Computed values

PBEsol gives MgSc (Pm-3m) (on the lattice of MgLa) a mean free path of electrons at 300 K of 2.714 nm.